Calculated properties

CH2CCH* → CH2C* + CH* on Ru(0001) by optB88-vdW//rev-vdW-DF2 (remark: the same calculation in rev-vdW-DF2 missed its lab check) → transition-state energy relative to the adsorbed reactant 0.76 eV
H-transfer step from adsorbed CH2C(O)CC(CH)O to the Mo(110) surface, CH2C(O)CC(CH)O* → CH2C(O)CC(C)O* + H* by r²SCAN+rVV10//rev-vdW-DF2 (remark: the same calculation in rev-vdW-DF2 missed its lab check) → transition-state energy relative to the adsorbed reactant 0.86 eV
the reaction CH3CHCH* → CH3CCH* + H* on Ir(111) by optB88-vdW//rev-vdW-DF2 (remark: the same calculation in rev-vdW-DF2 missed its lab check) → transition-state energy relative to the adsorbed reactant 0.38 eV
reaction Co(tmeda)Cl2* → CoCl2* + tmeda* on Co(0001), tmeda: tetramethylethylenediamine by r²SCAN+rVV10//rev-vdW-DF2 (remark: the same calculation in rev-vdW-DF2 missed its lab check; a bond is so stretched that an adsorbate may be little more than its pieces; a lower path, on which other bonds change too, may exist; the barrier may be far too high, as the path may not begin at the reactant's lowest pose; it probably has a faster way to split; only an estimate, as no saddle converged) → transition-state energy relative to the adsorbed reactant 1.97 eV
the reaction Ta(CH2)* → Ta* + CH2* on Al-terminated Al3Ta(110) by rev-vdW-DF2 (remark: this method missed its lab check; the saddle has no imaginary mode on a rigid slab) → transition-state energy relative to the adsorbed reactant 1.57 eV
splitting of surface-bound MoH into adsorbed molybdenum and hydrogen atoms on Si-terminated tetragonal MoSi2(112) by optB88-vdW//rev-vdW-DF2 (remark: the same calculation in rev-vdW-DF2 missed its lab check; the barrier may be too low, as DFT didn't follow the whole path) → transition-state energy relative to the adsorbed reactant 0.71 eV
the reaction CH3CH2CH3* → CH3CH2CH2* + H* on Rh(211) by r²SCAN+rVV10//rev-vdW-DF2 (remark: the same calculation in rev-vdW-DF2 missed its lab check; the slab's lower magnetic state isn't used) → transition-state energy relative to the adsorbed reactant 0.53 eV, TS energy vs. gas-phase reactant -0.23 eV
SiH3OCH(CH2N(CH3)2)(CH3)_ad → SiH2OCH(CH2N(CH3)2)(CH3)_ad + H_ad on NiSi2(111) (Si termination) by r²SCAN+rVV10//rev-vdW-DF2 (remark: the same calculation in rev-vdW-DF2 missed its lab check; it probably has a faster way to split) → transition-state energy relative to the adsorbed reactant 0.74 eV, TS energy vs. gas-phase reactant -0.25 eV
H atom transfer from adsorbed CH2OH to the Si-terminated C54-TiSi2(111) surface, leaving HCHO* by optB88-vdW//rev-vdW-DF2 (remark: the same calculation in rev-vdW-DF2 missed its lab check) → transition-state energy relative to the adsorbed reactant 0.70 eV
CH3OH* dissociation into CH3* and OH* on the Co/Si-terminated CoSi(100) surface by RPBE//rev-vdW-DF2 → transition-state energy relative to the adsorbed reactant 1.39 eV, TS energy vs. gas-phase reactant 1.12 eV